First-principles data

formula  system  functional  remark  intrinsic-atomic-orbital (IAO) charge of Cl (ground state) [e]
Si₃N₄ with an overlayer of SiO₂  added Cl atom (bonded to 2 Si at 2.12 to 2.20 Å with an angle of 102°; 1.9 Å into the amorphous SiO2 from the interface) at an N vacancy with added Cl (charge +2; 1.9 Å into the amorphous SiO2 from the interface) in a stack  DFT-HSE06  one small model of the interface; atoms move off their sites  -0.09
polar-oriented GaN with SiO₂ overlayers  added Cl atom (bonded to 2 Ga at 2.34 to 2.46 Å with an angle of 76°; 1.0 Å into the amorphous SiO2 from the interface at the Ga face (0001) of GaN) at a Ga dangling bond (backed by three N) with added Cl (charge 0; 0.1 Å into the amorphous SiO2 from the interface at the Ga face (0001) of GaN) in a stack  DFT-HSE06  one small model of the interface  -0.10